First-principles data

Q: What does r2SCAN ΔSCF on r2SCAN+rVV10 geometries give for a Si atom (in Cl4Si2; bonded to 2 Cl and Si, and to O of the surface; one of 2 alike) of reacted Si2Cl6 (split into Cl4Si2 (on La and O) and 2 × Cl (on La)) on bare hexagonal La2O3(0001) (coverage 0.83 per nm²) (remark: its lab check passed, but had no case like this; other products may be lower; a little less sure, as it converged slowly)?
A: The Si 2p3/2 core-level binding energy (CLBE, from the surface's pre-adsorption vacuum level, aligned to one measured peak) is 106.69 eV.

Task: estimate the harmonic transition-state theory on RPBE//rev-vdW-DF2 result for the reaction MoO2Br2* → MoOBr2* + O* on Mo(321) precovered with 16.2 B per nm² (1.11 nm² cell) (remark: it may split as it lands; the barrier may be too high, as the path starts above the reactants' lowest state; the surface itself rearranges; the layer rearranges into a higher form than its reference, and a lower one may exist; the search may have missed a lower arrangement of the layer; a lower path, on which other bonds change too, may exist; may be too fast, as any rise to the separated fragments isn't counted; further bonds break past the saddle).
Answer: log10 of the forward rate constant in s⁻¹ at 200 °C -1.5, log10 of the forward rate constant in s⁻¹ at 300 °C 1.1 and log10 of the forward rate constant in s⁻¹ at 400 °C 3.0

Task: estimate the HSE result for Hf on Se's site in free-standing monolayer 2H-MoSe2 (remark: the defect holds the carrier little better than the perfect sheet does; such values missed their lab check).
Answer: E(0/−1) - E_VBM 2.18 eV, E_CBM - E(0/−1) -0.20 eV and (0/-1) transition level referenced to vacuum -3.55 eV

Q: What does optB88-vdW//rev-vdW-DF2 give for the decomposition of surface-bound CHCHCHCHCO to surface-bound CCHCHCHCO and hydrogen adatom on Pt(111) (remark: the same calculation in rev-vdW-DF2 missed its lab check)?
A: The E_a from the adsorbed reactant is 0.68 eV.

Q: What does TASK give for the V_N + 2H defect close to the Al2O3/GaN(0001) interface (1.5 Å into the GaN from interface 1, the Ga face, (0001), of GaN against Al2O3) (remark: one site in one model; shallow levels aren't counted; the passivant doesn't stay bonded at the defect; the defect moves or rebonds away from this site; includes a wider rearrangement of the stack; its depth differs with its charge)?
A: The lowest-energy charge state with the Fermi level at the GaN valence band edge is 5 e and the equilibrium charge state with E_F at the conduction band edge of GaN is -1 e.

Task: estimate the r2SCAN on r2SCAN+rVV10 geometries result for an O atom (in C13H17O4Zr; bonded to C and O; accepting an H bond from O; one of 2 alike) of the adsorbed product of the step O-Zr(MeCp)2(OMe)* + O3 → O-Zr(MeCp)(OMe)(MeCpO3)* (earlier: Zr(MeCp)2Me(OMe) binds at O-H and loses Me as CH4) on α-cristobalite SiO2 (101) with silanol number α_OH = 4.9 nm⁻² (single silanols) (coverage 0.61 per nm²) (remark: the product may have lower forms; less sure, as electrons probably drifted into a level that the hole pulls down).
Answer: atoms-in-molecules (AIM) charge on O with the core vacancy present and its charge counted -0.35 e and increase in the adsorbate's Bader electron population with the core hole (an overestimate of the charge transfer) 0.08

Task: estimate the r2SCAN on HSE06 geometries result for the Mn_Ga-Zn_Ga complex in wurtzite GaN (charge -1, spin 2, about Cs symmetry, nucleus: Ga with 4 N at 1.91 to 1.96 Å, 3.17 Å from the atom with the most spin, mean of 2 alike) (remark: the isotropic part lacks core polarization; in a test radical the isotropic part was over 25% off the all-electron value).
Answer: isotropic hyperfine parameter a(⁶⁹Ga) 30.5 MHz and dipolar hyperfine coupling T(⁶⁹Ga) (A∥ = A_iso + 2T) 1.69 MHz

Task: estimate the RPBE on rescaled r2SCAN geometries result for cleavage along a (111) plane decorated with He interstitials in Rh [Fm-3m] (4.0 He per nm² or 1 per 4 primitive cells of the plane, neutral cell, cut between atomic planes 2.19 Å apart) (remark: not checked against measurements; may be of another magnetic state).
Answer: segregation energy per He atom from the bulk to the relaxed fracture surface (negative for an embrittler) -5.15 eV, relaxed (W_sep − W_sep,pure)/W_sep,pure -87.8 % and relaxed cleavage energy (sum over both faces) 0.447 J/m2

Task: estimate the ωB97M-V//ωB97X-D3(BJ) result for the gas-phase ligand exchange TaH2Br3 + AlH3 → TaH3Br2 + AlH2Br.
Answer: Eckart transmission coefficient for the highest-energy transition state at 100 °C 1, Eckart transmission coefficient for the highest-energy transition state at 200 °C 1, Eckart transmission coefficient for the highest-energy transition state at 300 °C 1 and Eckart transmission coefficient for the highest-energy transition state at 400 °C 1

Task: estimate the G0W0@ωB97X-D3(BJ)//ωB97X-D3(BJ) result for gaseous SeHPh (name: hydrido(phenyl)selenium) (remark: not checked against measurements).
Answer: binding energy of occupied level 13, counted from the highest, with levels of like energy grouped 22.0 eV, binding energy of occupied level 14, counted from the highest, with levels of like energy grouped 23.7 eV, binding energy of occupied level 15, counted from the highest, with levels of like energy grouped 24.1 eV and binding energy of occupied level 16, counted from the highest, with levels of like energy grouped 26.6 eV

Task: estimate the r2SCAN+rVV10 result for PH3 adsorbed on TiN(111), with a full layer of F in the places of the next N (coverage 1.08 per nm², intact) (remark: an idealized termination).
Answer: net Bader charge of the adsorbate 0.02 e and adsorption-induced work function change -0.10 eV

Q: What does RPBE//r2SCAN+rVV10 give for the reaction AsH3(g) → AsH2* + H* (dissociative adsorption; AsH2 goes to the In atom and H to the As atom) at two bonded surface atoms (bare In and bare As) on clean GaAs(110) (1.35 nm² cell) (remark: r2SCAN+rVV10 missed its lab check on barriers)?
A: The activation energy from the adsorbed state is 1.25 eV, the transition state energy with respect to the isolated reactants is 1.19 eV and the activation energy for the back reaction is 1.33 eV.

Q: What does rev-vdW-DF2 give for cyclo[CH(SiCl3)CHCHCHCH] adsorbed on Si-terminated Mo5Si3(110) (remark: this method missed its lab check)?
A: The adsorption energy (negative values indicate binding) is -1.70 eV and the formation energy (gas-phase reference states: HCl, SiH4, CH4, H2) is 1.74 eV.

Task: estimate the r2SCAN + Landauer transport result for the molybdenum-containing Σ = 3 (112)[1-10] symmetrical tilt boundary in face-centred cubic Cu (substituting for Cu, 1.6 solute atoms per nm²) (remark: this method missed its lab check on pure metals' clean boundaries; what a magnetic solute adds depends strongly on the functional; the functionals differ on the solute's moment; may not be converged).
Answer: excess specific resistance relative to the clean boundary 0.45 fΩ m², specific resistance 0.555 fΩ m², mean probability of electron backscattering at the interface 38.4 % and area-normalized Landauer conductance 0.6928 ×10¹⁵ S/m²

Task: estimate the B3LYP-D4/C-PCM result for the second transition state in the aqueous oxidation of the Ge-Ge bond of Ge(GeH3)(OH)2-GeH3 (a cluster model of germanium) by H2SO5 (3 further explicit waters, etchant at 1 mol/L, its parts already together, multistep oxidation; at this point: 2 Ge-O bonds form, Ge-Ge breaks, O-O breaks and 2 H transfers).
Answer: Ge-Ge bond distance (bond to the leaving group) 2.571 angstrom, imaginary frequency magnitude 512 1/cm, germanium–oxygen separation along the forming bond 3.090 angstrom and angle θ between the incipient bond and the bond to the leaving group (LG) 98 degrees

Q: What does optB86b-vdW on r2SCAN geometries give for the point defect Sb_Nb in Al3Nb [I4/mmm] (remark: not checked against measurements)?
A: The defect formation energy of dissolved Sb, chemical potentials fixed by bulk Sb and bulk Nb is 4.89 eV.

Task: estimate the LAK on r2SCAN geometries result for an O atom (bonded to 1 In and 2 Ga; 2.81 Å from the defect) at an O vacancy holding two H (charge +2; as one H on metal and a hydroxyl; the missing O was bonded to 2 Ga and 2 Zn; nearest metals Zn at 1.5 Å, Ga at 1.9 Å, Zn at 2.2 Å, Ga at 2.3 Å and Ga at 3.3 Å) in a-InGaZnO (In:Ga:Zn = 1:3:2) (remark: such values missed their lab check; a learned potential made the glass).
Answer: ¹⁷O NMR quadrupolar coupling parameter C_Q 4.48 MHz

Task: estimate the r2SCAN+rVV10 result for the etch step SF4(g) → F (on 2 Zn) + SF3 (on 1 O) (SF4 breaking its S-F bond) on pristine (10-10) facet of hexagonal wurtzite ZnO (1.34 nm² cell).
Answer: change in zero-point energy from the separated reactants to the product 0.00 eV

Task: estimate the PBEsol (partly with r2SCAN force constants) + T-matrix and Boltzmann transport result for the point defect Co_In in GaInZnO4 [R3m] (ordered model, charge +1, 1 unpaired electron, no free-carrier scattering, 1e20 defects/cm³, 300 K, relaxation-time approximation) (remark: the same calculation in r2SCAN missed its lab check on dopants that give free carriers; the defect's scattering is probably a little low; leaves out scattering by the defect's spin or reorientation; the change in the bonds probably reaches beyond the atoms calculated; the real, disordered material conducts heat much less well; sensitive to a small gap between the defect's levels).
Answer: phonon frequency at 50% thermal conductivity accumulation 1.6 THz and phonon MFP at 50% thermal conductivity accumulation 200 nm

Task: estimate the r²SCAN result for the As_Ge-Sn_Ge complex in Ge-I (at the measured lattice, charge +1) (remark: such values missed their lab check; one k-point can split like atoms by about 0.3 eV).
Answer: ΔE_B(Ge 2p) relative to the perfect crystal (initial state, mean of 3 atoms 3.1 Å from the defect centre) 0.58 eV, ΔE_B(Ge 2p) relative to the perfect crystal (initial state, mean of 3 atoms 3.2 Å from the defect centre) 0.11 eV, ΔE_B(Ge 2p) relative to the perfect crystal (initial state, mean of 5 atoms 4.2 Å from the defect centre) 0.26 eV, initial-state Ge 2p core-level binding energy shift relative to the pristine crystal, averaged over 3 atoms at 5.1 Å from the defect center (lower value of 2 inequivalent site types at that distance) 0.16 eV and initial-state Ge 2p core-level binding energy shift relative to the pristine crystal, averaged over 3 atoms at 5.1 Å from the defect center (higher value of 2 inequivalent site types at that distance) 0.22 eV

Task: estimate the rev-vdW-DF2 result for Al(CH3)3 adsorbed on Al/Ir-terminated IrAl(110) precovered with 2.9 CH2CHCH2 per nm² (1.02 nm² cell) (remark: this method missed its lab check on clean surfaces; a bond is so stretched that an adsorbate may be little more than its pieces; an adsorbed state may be short-lived; it may split as it lands).
Answer: adsorption energy (negative values indicate binding) -1.51 eV and adsorption energy difference from the bare surface (positive if weaker) 0.31 eV

Q: What does r²SCAN give for fcc Ir Σ9 (221)[1-10] symmetrical tilt grain boundary with Ti impurity (substituting on the most open Ir site, one solute atom per 0.89 nm²) (remark: this method missed its lab check)?
A: The segregation energy from substitutional solution in bulk iridium (negative when the solute is bound) is 0.06 eV.

Task: estimate the binary-encounter-Bethe (BEB) theory on G0W0 levels//ωB97X-D3(BJ) result for gaseous CoH(cod) (name: (1,5-cyclooctadiene)hydridocobalt) (remark: not checked against measurements; a ground state's spin is unsure).
Answer: maximum total electron-impact ionization cross section 25.6 Å² and E(σ_max) for electron-impact ionization 79 eV

Q: What does GGA-PBEsol give for perovskite SrZrO3 with 2 Y for Sr and 1 Sr vacancy in 8 formula units (lowest arrangement found, stress-free, space group Pm, pseudocubic axes a ≤ b ≤ c, single domain at 0 K and fixed strain) (remark: not checked against measurements; the cell is polar, so this may be a frozen ferroelectric's response)?
A: The a-axis large-signal dielectric constant κ for a ±1 MV/cm field swing is 33.8, the dielectric polarisation induced along a by a 1 MV cm⁻¹ field in the lower-permittivity sense is 2.86 μC/cm2, the dielectric energy density under 1 MV/cm applied in the less polarizable sense along a is 1.42 J/cm³, the P(1 MV/cm) − P(0) along a in the softer sense is 2.94 μC/cm2 and the energy storage density at 1 MV/cm along the a axis, in the softer sense is 1.48 J/cm³.

Task: estimate the r2SCAN+rVV10//rev-vdW-DF2 result for the reaction Co(CO)2* → Co(CO)* + CO* on Al/Co-terminated CoAl(110) precovered with 13.2 Al per nm² (0.91 nm² cell) (remark: the same calculation in rev-vdW-DF2 missed its lab check on clean surfaces' barriers; the slab's lower magnetic state isn't used).
Answer: E_a from the adsorbed reactant 0.63 eV and reverse activation energy relative to the separately adsorbed products 1.24 eV

Task: estimate the transition-state theory on r2SCAN+rVV10 result for one adsorbed nickel atom at a step with a triangular microfacet (B type) on the (111) surface of silver (remark: this method missed its lab check on barriers; only a scale, as the barrier is under 3 kT).
Answer: Γ_hop per path on the terrace at 25 °C 1.6e+11 s⁻¹, Γ_hop per path on the terrace at 100 °C 2.7e+11 s⁻¹, Γ_hop per path on the terrace at 250 °C 4.8e+11 s⁻¹ and Γ_hop per path on the terrace at 400 °C 6.7e+11 s⁻¹

Task: estimate the r2SCAN ΔSCF on r2SCAN+rVV10 geometries result for an N atom (in C12H29N3Ta; bonded to C and Ta) of the adsorbed product of the step O-H* + Ta(NtBu)(NEt2)3 → O-Ta(NtBu)(NEt2)2* + HNEt2 on hydroxyl-covered monoclinic ZrO2(001) with a bridging OH density of 7.5 × 10¹⁴ cm⁻² (coverage 0.93 per nm²) (remark: its lab check passed, but had no case like this; the product may have lower forms).
Answer: N 1s core-level binding energy (CLBE, from the surface's pre-adsorption vacuum level, aligned to one measured peak) 401.27 eV

Q: What does r²SCAN give for a Zn atom (bonded to 4 O; 3.49 Å from the defect) at an O vacancy holding two H (charge +2; as one H on metal and a hydroxyl; the missing O was bonded to 2 In and 2 Zn; nearest metals Zn at 1.9 Å, In at 2.2 Å, In at 2.5 Å, Zn at 2.6 Å and Ga at 3.3 Å) in a-InGaZnO (In:Ga:Zn = 1:1:2) (remark: not checked against measurements; a learned potential made the glass; without the cell's charged background, about 0.2 eV higher per unit of positive charge; with the core hole its sign may differ)?
A: The initial-state contribution to the Zn 1s binding energy shift from the average over Zn atoms in the defect-free film is -0.49 eV and the Zn 1s binding energy shift without final-state effects, relative to the same atom in the absence of the defect is 0.06 eV.

Q: What does r2SCAN+rVV10 on rev-vdW-DF2 geometries give for an ordered monolayer of the phosphonic acid C12H24F3O3P (R-PO(OH)2 → RPO3H* + H*, R = 12,12,12-trifluorododecyl, H* on a surface anion) on clean rutile SnO2(110) slab (3.11 molecules per nm², 2 per cell) (remark: this kind of calculation missed its lab check; sensitive to the slab's thickness; such changes were mostly too negative; a proton has passed between the heads, so the equation gives their average form)?
A: The work function change upon coating (vacuum level shift, no band bending) is -0.79 eV.

Q: What does G0W0@r2SCAN + r2SCAN relaxation energies give for the point defect Na_Sn in inverse spinel SnZn2O4 [P4_122] (remark: a charge may not be stable; the host's gap may be too narrow; the carriers probably lie mostly on the host's atoms; not converged with the cell's size; not checked against measurements)?
A: The E(0/−1) - E_VBM is 1.29 eV.

Task: estimate the BEEF-vdW on rev-vdW-DF2 geometries result for an ordered monolayer of the thiol C12H26S (R-SH → RS* + H*, R = dodecyl, H* on a surface anion) on bare (1-102)-oriented α-Al2O3 substrate (2.74 molecules per nm², 2 per cell) (remark: not checked against measurements).
Answer: SAM formation energy per molecule vs the unfunctionalized surface and gas-phase precursor (negative if exothermic) -1.79 eV

Task: estimate the r2SCAN on HSE06 geometries result for the F_O-Sc_Hf complex in monoclinic HfO2 (charge -1, spin 1/2, on the O site with 3 Hf at a mean 2.08 Å, about C1 symmetry, nucleus: F with 1 Sc at 2.19 Å and 2 Hf at 2.19 to 2.23 Å, part of the defect, 2.19 Å from the atom with the most spin) (remark: in a test radical the isotropic part was over 25% off the all-electron value).
Answer: a_iso(¹⁹F) 16.5 MHz and axial component b of the fluorine-19 hyperfine interaction (A∥ = a_iso + 2b) 5.94 MHz